| Crystal | Space group | System | Functional | Remark | Phononic thermal conductivity at 300 K with 1 × 10²¹ defects per cubic centimetre [W/m-K] |
|---|---|---|---|---|---|
| 3C-carborundum | #216 | Ca atom occupying a Si lattice site, net charge: +1, unpaired electrons: 3, free-carrier scattering omitted | r²SCAN + T-matrix and Boltzmann transport | this method missed its lab check on dopants that give free carriers; the defect's scattering is probably a little low; leaves out scattering by the defect's spin or reorientation; may not be converged in the phonon mesh; rough, as it's largely extrapolated to long waves | 43.1 |